DFT results

WC gives rock-salt TiN (space group Fm-3m) (remark: without LO-TO splitting) a highest zone-center phonon frequency of 531 cm⁻¹. HSE06@PBE gives ordered Mo0.5W0.5O3 (space group P4/mmm) (+1.5% equibiaxial strain in (001)) a calculated smallest direct gap of 1.715 eV. GGA-PBEsol gives ordered Sn0.3Si0.7 (space group R3m) (-1.6% equibiaxial strain in (0001)) (remark: without LO-TO splitting) a highest zone-center phonon frequency of 473 cm⁻¹. LAK gives PbSnPBi (space group R3m) a volume of 37.3 Å³ per atom. HSE06@PBE predicts that the indium aluminum gallium oxide In2AlGaO6 (space group R3) ((0001) plane strained biaxially by +2%, remaining dimensions unchanged) has a calculated smallest direct gap of 3.464 eV. GGA-PBE gives the indium gallium aluminum oxide InGaAl2O6 (space group Cm) a lattice constant a of 12.49 Å, a lattice constant b of 3.095 Å, a lattice constant c of 5.948 Å, a density of 4.964 g/cm³, a mean distance to the nearest neighbour of 1.866 Å and a β of the conventional cell of 103.2 °. PET-MAD-S 1.6 (machine-learned potential) gives dihafnium nitride (space group P4_2/mnm) (+0.75% equibiaxial strain in (001)) a volume of 15.4 Å³ per atom. r²SCAN predicts that the sodium zinc oxide Na2Zn2O3 (space group P2_1/c) (-1.2% equibiaxial strain in (100)) has a mean electron effective mass of 0.28 electron masses.